{"compound": "CaRh₂Ga₂B", "space_group": "P4/mmm", "method": "r2SCAN meta-GGA", "Drude plasma energy ħΩ_p [eV]": 3.32, "√⟨v_F²⟩ [×10⁵ m/s]": 3.59, "interconnect figure of merit ρλ [×10⁻¹⁶ Ω m²]": 19.1, "lowest Drude plasma frequency [eV]": 2.83, "largest principal value of ωp [eV]": 3.54, "electrical resistivity times electron mean free path (ρ·λ) for transport along the best axis [×10⁻¹⁶ Ω m²]": 16.6}
{"compound": "ordered Rb₀.₅Li₀.₅TbS₂", "space_group": "Cmcm", "method": "r2SCAN meta-GGA", "electron DOS effective mass [mₑ]": 0.72, "300 K effective density of conduction-band states NC [cm^-3]": 1.5e+19, "energy separation to the next conduction band [eV]": 0.01, "hole eff. mass [mₑ]": 1.4, "valence-band density-of-states effective mass [mₑ]": 3.8, "effective density of states in the valence band at 300 K [cm^-3]": 1.9e+20}
{"compound": "ordered CaZr₀.₅Ti₀.₅GeO₅", "space_group": "P1̄", "method": "HSE06 hybrid DFT", "computed minimum direct band gap [eV]": 5.08, "computed Eg^SOC [eV]": 4.93}
{"compound": "NbOCl₂", "space_group": "C2/m", "method": "r2SCAN meta-GGA", "r²SCAN bandgap excluding SOC [eV]": 0.91}
{"compound": "AgI₂Br₄", "space_group": "P1", "method": "r2SCAN+rVV10", "CIELAB lightness": 60, "CIE a*": 1, "CIELAB b* (+ yellow, − blue)": 2, "C* value in CIELAB color space": 2}
{"compound": "XA-type Fe₂NiAl", "method": "r2SCAN meta-GGA", "CIELAB lightness": 77, "CIE a*": 6, "CIELAB b* (+ yellow, − blue)": -6, "C* value in CIELAB color space": 8}
{"compound": "NbAsO₄", "space_group": "P1̄", "method": "r2SCAN meta-GGA", "electron DOS effective mass [mₑ]": 2.8, "300 K effective density of conduction-band states NC [cm^-3]": 1.2e+20, "energy separation to the next conduction band [eV]": 0.03, "hole eff. mass [mₑ]": 2.4, "valence-band density-of-states effective mass [mₑ]": 2.7, "effective density of states in the valence band at 300 K [cm^-3]": 1.1e+20}
{"compound": "Zr6Mn7", "space_group": "C2/m", "method": "r2SCAN meta-GGA", "net magnetization [μB per atom]": 0.53}
{"compound": "CsK₂PdF₅", "space_group": "P4/mbm", "method": "r2SCAN meta-GGA", "occupation n_5p per Cs atom": 5.9, "occupied Cs 5p band centre relative to the VBM [eV]": -6.16, "occupation n_3p per K atom": 6.0, "occupied K 3p band centre relative to the VBM [eV]": -10.96, "occupation n_4d per Pd atom": 8.4, "occupied Pd 4d band centre relative to the VBM [eV]": -1.12}
{"compound": "Y₈CuSe₄S₃", "space_group": "R3̄m", "method": "r2SCAN meta-GGA", "atomic volume [Å3/atom]": 22.9}
{"compound": "CaMg₆In₄", "space_group": "P6̄m2", "method": "r2SCAN meta-GGA", "ε2^inter(0.5 eV)": 96, "ε2^inter(0.75 eV)": 70, "ε2^inter(1 eV)": 47, "ε2^inter(1.25 eV)": 28, "ε2^inter(1.5 eV)": 31, "ε2^inter(2 eV)": 34}
{"compound": "Y₇Ir₃", "space_group": "P6₃mc", "method": "r2SCAN meta-GGA", "density of states at the Fermi level with spin-orbit coupling [per eV per atom]": 0.60, "cohesion energy calculated with SO coupling [eV/atom]": 5.44}
{"compound": "Zr₂ZnAs", "space_group": "P2₁/m", "method": "r2SCAN meta-GGA", "average Bader charge of Zr [e]": 1.34, "average Bader charge of Zn [e]": -1.04, "average Bader charge of As [e]": -1.63}
{"compound": "ScCuIn₅", "space_group": "P4/mmm", "method": "r2SCAN meta-GGA", "computed VBM–CBM gap [eV]": 0.00}
{"compound": "Sc₆Ag₅Ga", "space_group": "Cmmm", "method": "r2SCAN meta-GGA", "ε2^inter(0.5 eV)": 68, "ε2^inter(0.75 eV)": 24, "ε2^inter(1 eV)": 12, "ε2^inter(1.25 eV)": 12, "ε2^inter(1.5 eV)": 11, "ε2^inter(2 eV)": 8.3}
{"compound": "Sc₄Au₃Ge", "space_group": "R3̄m", "method": "r2SCAN meta-GGA", "computed Eg^SOC [eV]": 0.00}